PBEsol gives RhLiRb2F6 (P-3m1, #164) an enthalpy of formation of -2.4 eV/atom. r²SCAN gives SnAl2MgO6 (R32, #155) an enthalpy of formation of -2.6 eV/atom. r²SCAN predicts that B4N3As (Amm2, #38) (remark: doubtful: it includes the strain energy of another functional's geometry) has an enthalpy of formation of -0.3 eV/atom. LDA predicts that iron diantimonide (FeSb2) (Pnnm, #58) has an enthalpy of formation of -0.2 eV/atom. Experimentally, FeSb2 (Pnnm) has a formation enthalpy of -15.1 kJ/mol (298 K). PBEsol predicts that In3PAs2 (Imm2, #44) has an enthalpy of formation of -0.2 eV/atom. LDA predicts that Mg6SeTe5 (P3m1) (remark: doubtful: it includes the strain energy of another functional's geometry) has an enthalpy of formation of -0.9 eV/atom. PBE predicts that Ti2CN (P4/mmm) has an enthalpy of formation of -1.3 eV/atom. PET-OMat-S (machine-learned potential) predicts that WVP2Cl2 (P-6m2) (remark: doubtful: it includes the strain energy of another functional's geometry) has an enthalpy of formation of -0.1 eV/atom. rev-vdW-DF2 predicts that Sb4Se3Te3 (C2/m) has an enthalpy of formation of -0.2 eV/atom. PBEsol predicts that Sc4PtZn (C2/m) has an enthalpy of formation of -0.5 eV/atom. rev-vdW-DF2 gives In7GaZrSe7 (P3m1) an enthalpy of formation of -0.4 eV/atom. LDA gives BeY3PS4 (P-43m) an enthalpy of formation of -1.7 eV/atom.